Computed values

## (0 1 0) Ti3Pt2PdZn2Al surface in Amm2, #38, 6.4 Å film
r2SCAN+SOC results
density of states N(E) averaged over approximately E_F ± 0.2 eV: 0.977 states/eV per atom

## (11-20) TaWC2 surface in P-6m2, #187, 5.9 Å film
r2SCAN+SOC results
density of states N(E) averaged over approximately E_F ± 0.2 eV: 0.570 states/eV per atom

## Rb2TiF5 in Immm, (010) surface, 12.6 Å film
PBEsol results
density of states N(E) averaged over approximately E_F ± 0.2 eV: 0.422 states/eV per atom
spin polarization around the Fermi energy: 93.14 %
largest atomic spin magnetic moment: 0.788 Bohr magnetons

## La3Te2S in P-3m1, #164
HSE06 results
density of states N(E) averaged over approximately E_F ± 0.2 eV: 0.549 states/eV per atom

## Zr2O, (010) film, about 8 Å thick
MS1 results
density of states N(E) averaged over approximately E_F ± 0.2 eV: 1.135 states/eV per atom

## (10-11) Pd2CuSn4 surface in R-3m, #166, 11.0 Å film
HSE06 results
remark: doubtful
density of states N(E) averaged over approximately E_F ± 0.2 eV: 0.271 states/eV per atom

## Hf3TaRh2 in P4/mmm
PBEsol results
density of states N(E) averaged over approximately E_F ± 0.2 eV: 0.653 states/eV per atom

## (0 0 1) rock salt cadmium(II) oxide surface, 16.5 Å film
LDA results
density of states N(E) averaged over approximately E_F ± 0.2 eV: 0.231 states/eV per atom

## (1 1 0) Sc2RuCo surface in P4/mmm, #123, 8.8 Å film
PBEsol results
density of states N(E) averaged over approximately E_F ± 0.2 eV: 1.036 states/eV per atom

## (1 1 0) Y3Cu surface in P4/mmm, #123, 12.2 Å film
PBEsol results
density of states N(E) averaged over approximately E_F ± 0.2 eV: 1.483 states/eV per atom

## Co4Pt5Ni4 in I4/m, (100) surface, 9.4 Å film
r2SCAN results
density of states N(E) averaged over approximately E_F ± 0.2 eV: 0.842 states/eV per atom
spin polarization around the Fermi energy: -62.30 %
largest atomic spin magnetic moment: 2.305 Bohr magnetons

## Sr2Pd in I4/mcm, (100) surface, 14.9 Å film
r2SCAN results
remark: doubtful
density of states N(E) averaged over approximately E_F ± 0.2 eV: 0.419 states/eV per atom